Computed values

formula & case & method & remark & reactant-state energy relative to the separated neutral dangling bond, H2 gas molecule and hole at the top of the GaAs valence band [eV] & energy of the transition state measured from the separated neutral dangling bond, H2 gas molecule and hole at the top of the GaAs valence band [eV] & energy of the final state with respect to the bare neutral dangling bond, a free H2 molecule and a hole at the GaAs valence band maximum [eV] \\
\hline
a Ga dangling bond (backed by three As) near the interface of HfO2 on GaAs(110) & 1.0 Å into the GaAs from interface 1, the upper (110) face of GaAs against HfO2, total charge +1, reaction: Ga-H + H in a bond of the channel → bare Ga + H2 & HISS & one path at one site in one model; the bonds that change differ from those named; not checked against measurements & -0.96 & -0.22 & -1.13 \\